Simulation summary

crystal  system  theory  remark  electric quadrupole coupling constant C_Q of the O-17 nucleus [MHz]  quadrupolar asymmetry parameter η_Q
am-InGaZnO4  O atom (bonded to 1 In, 2 Ga and 1 Zn; 2.78 Å from the defect) at interstitial H (charge -1; as a hydroxyl; nearest metals Zn at 2.3 Å, Ga at 2.3 Å, In at 2.6 Å, Ga at 2.7 Å and Ga at 3.2 Å)  DFT-r2SCAN  such values missed their lab check; a learned potential made the glass; it may ionize in a larger cell; metals trap two of the electrons, and in HSE06 such forms are almost never as stable as charge +1; includes a lasting rearrangement of the glass  -1.94  0.65